Computed values

The band of the rock of CH3 bonded to O (4 modes per cell) at the reacting site after the step O-Hf(OMe)3* + H2S → O-Hf(OMe)2(SH)* + MeOH (earlier: Hf(OMe)4 monomer binds at O-H and loses OMe as MeOH) on SiO2(101) (α-cristobalite, 4.9 single silanols/nm²) (lateral cell size 1.6 nm²) was studied in r2SCAN+rVV10 (remark: such values missed their lab check in r2SCAN+rVV10; the product may have lower forms), where its position of the band's lowest-lying mode in the harmonic approximation equals 1174 1/cm and its ν̃_harm of the band's highest-wavenumber component equals 1182 1/cm.